First-principles data

r2SCAN+rVV10 run on bare W(110), reaction HfCl4 → HfCl3* + Cl* at a full inhibitor layer of methanethiol (bound by MeSH → CH3S* + ½ H2; 8.1 per nm²), less one molecule per cell,, 1.48 nm² cell (remark: an unconfirmed saddle; other bonds change too; the inhibitors move aside, over an unknown barrier; the reference layer relaxed to a lower form) finished: Bader charge of the reacting W atom at the transition state = 0.46 e, Bader charge of the reacting Hf atom at the transition state = 2.36 e, Bader charge of the reacting Cl atom at the transition state = -0.66 e